Calculations on Ra2CmTaO6 [Fm-3m] with HSE06 yield a calculated band gap Eg of 4.09 eV.
Calculations on orthorhombic TlPdPu2S4 [#63] with HSE06 yield a calculated band gap Eg of 0.00 eV.